DFT results

- SrHfZnCd3Sb4 (space group Pm, no. 6): PBEsol mean separation ⟨d⟩ between zinc and its 6 closest neighbors 2.828 Å, mean separation ⟨d⟩ between cadmium and its 6 closest neighbors 2.996 Å
- strontium hafnium zinc antimonide (SrHfZn4Sb4) (space group P2/m, no. 10): PBEsol mean separation ⟨d⟩ between zinc and its 6 closest neighbors 2.795 Å